Simulation summary

| Crystal | Symmetry | Method | Result |
|---|---|---|---|
| CrLi₃O₄ | Pc, monoclinic | r2SCAN+U | heat of formation -2.17 eV per atom |
| ZrNi₂Te₃ | P2₁/m, monoclinic | r2SCAN+rVV10 | Te 5p PDOS per atom integrated over occupied states 4.3; occupied Te 5p band center relative to the Fermi level -3.21 eV |